Calculated properties

With GGA-PBEsol, we obtain for monoclinic CuInSTe in Cc a shear modulus (VRH average) of 23.26 GPa, a Young's modulus E in the Hill approximation of 61.96 GPa, a Γ-point frequency of the computational cell's topmost phonon branch of 295.4 cm-1, an alloy formation enthalpy from the I-42d parent compounds CuInS2 and CuInTe2 of 20.96 meV per atom, a polycrystalline Poisson's ratio ν (Hill average) of 0.332 and an aggregate compressional wave velocity VP of 4.042 km s⁻¹. Calculations on tetragonal ordered AlP0.5As0.25Sb0.25 in P-42m with PET-OMAD-S (machine-learned potential) yield a V/N of 23 Å³/atom. With rVV10+SOC, we obtain for Zr3S2Se4 in P-3m1 (+1% biaxial strain in the (0001) plane) (remark: without LO-TO splitting) a highest-frequency Γ mode without LO–TO splitting of 298 cm-1. With rVV10, we obtain for triclinic As3F4O4P in P1 a V/N of 16 Å³/atom. Calculations on Cd2HgS2Te in Cm with TPSS yield a computed band-gap energy of 0.2 eV. Calculations on hexagonal Ti4Zn3 in P6/mmm with SevenNet-0 (machine-learned potential) yield a bulk elastic modulus of 112 GPa. Calculations on monoclinic Hf3S4Te2 in C2/m ((100) plane strained biaxially by +1%) with r2SCAN+D3(BJ) yield a density of states within about 0.2 eV of the Fermi energy of 0.081 states/eV per atom, a strain-induced change in total energy of 0.922 meV per atom and a ⟨σ∥⟩ (tension positive) of 0.591 GPa. With HSE06, we obtain for tetragonal GaInZn in P4/nmm (remark: without LO-TO splitting) a highest-frequency Γ mode without LO–TO splitting of 157 cm-1. Calculations on monoclinic InLuO3 in P2_1/m with GGA-PBEsol yield a V/N of 15 Å³/atom. With LDA, we obtain for orthorhombic ordered Ta0.5Nb0.5F4 in Cmmm a ΔEf of -3.2 eV atom⁻¹. Calculations on tetragonal CuNiSi2Y in I-4m2 with r²SCAN yield a ρph(300 K) in the ab plane of 12.83 uOhm cm, a c-axis resistivity due to electron-phonon scattering at room temperature of 7.861 uOhm cm, a dimensionless electron–phonon coupling λel-ph of 0.280 and a 300 K electron mean free path of 11.48 nm. With mBEEF, we obtain for Rb2SF4Cl2 in I4/m (remark: doubtful) an effective mass of electrons of 1.69 m₀.